PBEsol gives the Σ75 52.2° asymmetric (3 4̄ 0)/(2 1̄1 10) GB in fcc Cu with segregated N (lowest arrangement found, 8.34 solute atoms per nm²) (remark: not checked against measurements; the solute changed the boundary's structure; a lower structure may exist) an average segregation energy per solute atom, referenced to the solute's most stable site in bulk Cu (negative = bound) of -0.84 eV. r2SCAN-D4//ωB97X-D3(BJ) predicts that the gas-phase ion-pair formation e⁻ + Hf(NMe2)(OMe) → Hf(OMe)⁺ + NMe2⁻ + e⁻ (remark: not checked against measurements) has a thermochemical onset at 0 K of 9.28 eV. HSE06 ΔSCF on r2SCAN+rVV10 geometries predicts that an F atom (bonded to Hf; F-Hf 1.96 Å) of intact adsorbed HfF4 on Si(100)-(2×1) with two Cl atoms per dimer, one at each end (coverage 0.85 per nm²) (remark: not checked against measurements; at best metastable, as a reacted form is lower) has a F 1s BE shift (reference: F attached to Hf in HfF₄ vapor) of -2.55 eV. rev-vdW-DF2 predicts that the reaction Ru(dmbd)(CO)3* → Ru(CO)3* + dmbd* on Ru(0001) precovered with 7.5 H per nm² (1.59 nm² cell, dmbd: 2,3-dimethylbutadiene) (remark: this method missed its lab check on clean surfaces' barriers; a ligand is bound by another atom than usual; DFT didn't follow the whole path) has a forward barrier Ea,fwd, referenced to the adsorbed reactant of 1.35 eV. optB88-vdW on rev-vdW-DF2 geometries gives an ordered monolayer of the thiol C11H24OS (R-SH → RS* + ½ H2, R = 11-hydroxyundecyl) on clean TiN(100) surface (4.48 molecules per nm², 2 per cell) (remark: not checked against measurements; noisy by about 0.05 eV) a bare-surface work function Φ0 of 3.18 eV. ωB97M-V//ωB97X-D3(BJ) gives gaseous Mo(CH2CHCH2)Cp(CO) a ΔEST (triplet minus singlet) of 10.3 kJ mol⁻¹. r2SCAN+rVV10//rev-vdW-DF2 predicts that MoO(NH)(OH)* dissociation to MoO(OH)* + NH* on β-Mo₂N(001) (Mo/N termination) (remark: the same calculation in rev-vdW-DF2 missed its lab check) has a forward barrier Ea,fwd, referenced to the adsorbed reactant of 0.86 eV. ωB97M-V//ωB97X-D3(BJ) predicts that the reaction Ir(PF₃)₃(g) + e⁻ → Ir(PF₃)₂(g) + PF₃⁺(g) + 2e⁻ (remark: not checked against measurements) has a thermochemical onset at 0 K of 13.27 eV. PBE0-D3(BJ) on r2SCAN+rVV10 geometries predicts that one NH3 molecule in borophosphosilicate glass with three B and two P to 14 Si (modelled as Si28B6P4O75) (at one cell's lowest site, centred 2.27 Å from the nearest atom of the undisturbed glass, closest contact N to B 1.67 Å) (remark: not checked against measurements; the glass is a bond-switching model) has an energy of solution from the gas phase (negative if energetically favourable) of -0.99 eV. r2SCAN-D4//ωB97X-D3(BJ) predicts that the gas-phase dissociative electron attachment e⁻ + SiCl2(NHtBu) → SiCl2⁻ + NHtBu (remark: not checked against measurements) has a thermochemical onset at 0 K of 1.30 eV. r2SCAN+rVV10 gives BF₃(ads) on clean Mo(110) (coverage 0.89 per nm², intact) (remark: this method missed its lab check) an E_ads (negative for stable adsorption) of -0.89 eV. PBE0-D3(BJ)/SMD//B3LYP-D4 gives the cleavage of the Si–Si bond in the Si cluster model SiH(SiH₃)F-SiH₃ by aqueous OH⁻ (3 further explicit waters, etchant at 1 mol/L, an alternative to the lowest path found, associative path) (remark: this method missed its lab check) a Gibbs energy of activation at 25 °C taken as the largest increase from the reactants or any preceding minimum of 38.4 kJ mol⁻¹. HSE06 on r2SCAN geometries gives a Zn atom (bonded to 4 O and 1 H; to 4 O without the defect; 1.80 Å from the defect) at interstitial H (charge -1; as H on metal; nearest metals In at 1.8 Å, Zn at 1.8 Å, In at 3.0 Å, Zn at 3.1 Å and Zn at 3.2 Å) in amorphous In-Ga-Zn oxide (In:Ga:Zn = 2:1:2) (remark: such values missed their lab check; a learned potential made the glass; usually not the lowest form at this charge) a C_Q (e²qQ/h) of ⁶⁷Zn of -15.8 MHz. scalar-relativistic CCSD(T) gives a pair of neutral Li and Zn atoms in vacuum (lowest electronic state found, classical scattering by the repulsive part of the potential, by centre-of-mass energy) (remark: not checked against measurements) a diffusion cross section at 100 eV of 1.58 Å², a diffusion cross section at 300 eV of 0.793 Å², a diffusion cross section at 1000 eV of 0.315 Å² and a diffusion cross section at 3000 eV of 0.122 Å². HSE06 gives the O–Ge complex (Oᵢ–Ge_{Si}) in alpha-quartz SiO₂ (charge +2, spin 1, about C1 symmetry) (remark: such values missed their lab check; not corrected for spin contamination) a spin-spin contribution to the zero-field splitting D of 59784 MHz and a magnitude of the zero-field splitting parameter E (spin-spin contribution only) of 184 MHz. HSE06-D3(BJ)//r2SCAN+rVV10 gives the reaction Zn* + 2 CH3COOH(g) → Zn vacancy holding 2 H + Zn(CH3COO)2(g) at a top Zn atom (originally bonded to 3 O) on bare wurtzite ZnO(10-10) (1.34 nm² cell) (remark: r2SCAN+rVV10 missed its lab check on which materials etch) an overall reaction energy per atom removed of -0.27 eV. HSE06 on r2SCAN geometries gives a Ga atom (bonded to 5 O at 1.83 to 2.16 Å) in amorphous Ga2O3 (defect-free, quenched sample 4) (remark: such values missed their lab check; a learned potential made the glass) a nuclear quadrupole coupling constant C_Q of ⁷¹Ga of -21.4 MHz. LAK on r2SCAN geometries gives an H atom (of a hydroxyl; nearest O at 0.966 and 2.55 Å; its O has Zn at 1.99 Å (which has 4 O), Zn at 2.02 Å (4 O), Zn at 2.14 Å (4 O)) at interstitial H (charge -1; as a hydroxyl; nearest metals Zn at 2.5 Å, Zn at 2.5 Å, Zn at 2.5 Å, Ga at 3.2 Å and Ga at 3.2 Å) in a-InGaZnO (In:Ga:Zn = 1:2:1) (remark: such values missed their lab check, which had only other elements; a learned potential made the glass; metals trap two of the electrons, and in HSE06 such forms are almost never as stable as charge +1; includes a lasting rearrangement of the glass) a ²H quadrupole coupling constant C_Q of 0.302 MHz and an asymmetry parameter of the nuclear quadrupole interaction of 0.01. r2SCAN + SOC + Boltzmann transport with a constant relaxation time predicts that Zn₃Lu (Pnma, No. 62) (r2SCAN structure, axes b < a < c) (remark: the same calculation in r2SCAN missed its lab check on Hall coefficients for a constant mean free path; a component's sign depends on the scattering that is assumed) has a low-field ordinary Hall constant at 295 K for a field applied along the a direction (positive if hole-like) of 5.70 ×10⁻¹⁰ m³/C, a 295 K ordinary Hall coeff. (low field, B along b, − for electrons, + for holes) of 0.255 ×10⁻¹⁰ m³/C, a RH (ordinary, B → 0, B ∥ c, T = 295 K, negative if electron-like) of 4.20 ×10⁻¹⁰ m³/C and an ordinary ⟨RH⟩ (295 K, B → 0, orientation average) of 3.38 ×10⁻¹⁰ m³/C. r2SCAN+rVV10 gives nitrogen-deficient layered hexagonal Al₀.₇₅Sc₀.₂₅N (no buckling allowed) with Be at a cation fraction of 12.5% compensated by vacancies at 4.17% of the nitrogen positions (stress-free, one quasi-random Al30Sc12Be6N46 cell) an average effective coordination number of N of 4.4 and a mean bond length around N of 1.960 Å. r²SCAN predicts that the Zn–C complex (Zn_{In}–C_{O}) in bixbyite In₂O₃ (Ia3̄, No. 206) (charge +3, C1 symmetry, local vibrational mode: the 3rd highest of 3, mainly a stretch of Zn-C) (remark: its lab check passed, but had no case like this) has a harm. freq. of 773 cm-1 and a harmonic vibrational wavenumber after ¹²C → ¹³C isotopic substitution of the defect's C of 764 cm-1. ωB97M-V/SMD//B3LYP-D4 gives Si–O bond cleavage in SiF₃-OSi(OSiH₃)₃ (a cluster model of SiO₂) by HF in aqueous solution (3 further explicit waters, etchant at 1 mol/L, associative path) (remark: this method missed its lab check) a relative Gibbs energy of the pre-reactive complex (25 °C, separated reactants as zero) of 27.7 kJ mol⁻¹, a Gibbs free energy of the first transition state (Si-F bond formation and H transfer) relative to the separated reactants at 25 °C of 30.4 kJ mol⁻¹, a ΔG for forming the first intermediate, an adduct, from the separate reactants at 25 °C of -8.9 kJ mol⁻¹, a Gibbs energy of the Si–O bond-forming transition state (TS2) at 25 °C measured from the reactants at infinite separation of 10.1 kJ mol⁻¹, a Gibbs free energy of the second intermediate (adduct) relative to the separated reactants at 25 °C of 0.8 kJ mol⁻¹ and a ΔG(INT3, adduct) vs. separated reactants at 25 °C of -6.8 kJ mol⁻¹. HSE06 predicts that a Ga atom occupying an Al lattice site (Ga_{Al}) in corundum (Al₂O₃) (net spin 0 μB at charge 0 and 1 μB at charge -1) (remark: one charge is never the lowest (negative U)) has a mass-weighted structural difference ΔQ = (Σ mi ΔR_i²)^½ between charge states 0 and -1 of 2.38 amu^½ Å and a maximum ionic displacement between the 0 and -1 charge states of 0.20 Å. transition-state theory on r2SCAN+rVV10 gives the reaction Mo(cht)(CO)3 → Mo(cht)(CO)2* + CO* (Mo(cht)(CO)3 = tricarbonyl(cycloheptatriene)molybdenum) on W(110) (clean surface) (1.13 nm² cell, gas at 10 Pa) (remark: this method missed its lab check on sticking probabilities; the adsorbed molecule has a nearly broken bond; the product can fall back, so it assumes a further step that takes 1 s; with estimated vibrations) a log₁₀ of the net reaction rate per surface site (s⁻¹) at 150 °C, side reactions ignored of 3.9, a log₁₀ of the net reaction rate per surface site (s⁻¹) at 250 °C, side reactions ignored of 3.2, a log₁₀ of the net reaction rate per surface site (s⁻¹) at 350 °C, side reactions ignored of 2.6 and a log₁₀ of the net reaction rate per surface site (s⁻¹) at 450 °C, side reactions ignored of 2.2. a collision-limit estimate on ωB97M(2)//PBE0-D3(BJ) with Lindemann falloff predicts that the gas-phase reaction Ir(cod)Cp → Ir(cyclo[CH2CH2CHCHCH2CHCHCH])Cp + H (cod: 1,5-cyclooctadiene) (remark: not checked against measurements) has a log₁₀ kub (s⁻¹), upper bound at T = 300 °C and p(N₂) = 100 Pa of -17.7. r2SCAN+rVV10 gives layered hexagonal (held flat) Al0.75Sc0.25N with Ga on 16.7% of the cation sites (clamped to the wurtzite phase's (0001) plane at +3% biaxial strain, one quasi-random Al28Sc12Ga8N48 cell) (remark: not checked against measurements) a unit-cell parameter a of 3.324 Å and a unit-cell parameter c of 4.413 Å. r²SCAN predicts that a Zn atom (bonded to 5 O; 3.76 Å from the defect) at an O vacancy (charge +2; the missing O was bonded to 1 In and 3 Zn; nearest metals Zn at 1.9 Å, In at 2.6 Å, Zn at 2.7 Å, Zn at 2.7 Å and Zn at 3.1 Å) in amorphous In-Zn-O with In:Zn = 1:3 (remark: such values missed their lab check; a learned potential made the glass) has a C_Q (e²qQ/h) of ⁶⁷Zn of 13.8 MHz and an asymmetry parameter of the nuclear quadrupole interaction of 0.78. PBEsol + Landauer transport gives the Σ9(221)[11̄0] STGB in CsCl-type NiAl with S substituted for Al (1.35 solute atoms per nm²) (remark: the same calculation in r2SCAN missed its lab check on pure metals' clean boundaries; a lower structure may exist; may not be converged) a RA_doped − RA_clean of -0.020 fΩ m², a resistance–area product (RA) of 1.05 fΩ m², a mean electron reflection probability of 52.7 % and a G/A (Landauer) of 0.5035 ×10¹⁵ S/m². transition-state theory on ωB97M-V//r2SCAN+rVV10 gives the reaction Zr(NMe2)4 → Zr(NMe2)3* + NMe2* (with further changes of bonds; Zr(NMe2)4 = tetrakis(dimethylamido)zirconium) on hydroxylated m-ZrO₂(1̄11) with 4.5 bridging OH/nm² (1.33 nm² cell, gas at 10 Pa) (remark: r2SCAN+rVV10 missed its lab check on sticking probabilities; a lower path may exist; includes a rearrangement of the surface; with estimated vibrations) a log10 k_fwd (k_fwd in s⁻¹, adsorbed reactant) at 250 °C of -0.2. RPBE predicts that Ni ad-cluster of 4 atoms on Ag(111) (lowest form found, unreacted with the surface) (remark: the same calculation in r2SCAN+rVV10 missed its lab check) has an energy per atom to break the cluster up completely into isolated adatoms on the surface of 0.75 eV, a ΔE for detaching one adatom to infinite separation on the surface of 1.10 eV, an energy per atom relative to the bulk metal of 1.34 eV, a cluster binding energy per atom with respect to atoms in vacuum (> 0 if bound) of 2.80 eV and a ΔE of fission into supported clusters of size 2 and 2 of 1.63 eV. ωB97M-V//ωB97X-D3(BJ) predicts that ion-pair production in the gas phase (e + RhOBr₂ → RhBr₂⁺ + O⁻ + e) (remark: not checked against measurements; unsure, as CCSD(T) disagrees; a ground state's spin is unsure) has a thermochemical onset at 0 K of 11.44 eV. ωB97M-V without VV10//ωB97X-D3(BJ) predicts that gaseous SiF2(OtBu) (name: (tert-butoxo)difluorosilicon) (remark: not checked against measurements) has an isotropic static electronic polarizability of 11.9 Å³.